Computed values

Formula  System  Theory  Remark  Reaction energy per molecule relative to the uncoated surface and gas-phase molecules (negative = favorable) [eV]
Cu(111) (clean surface)  ordered monolayer of the alcohol C12H26O (R-OH → RO* + ½ H2, R = dodecyl), areal density 4.55 nm⁻², 1-molecule supercell  optB88-vdW on rev-vdW-DF2 geometries  not checked against measurements  -1.63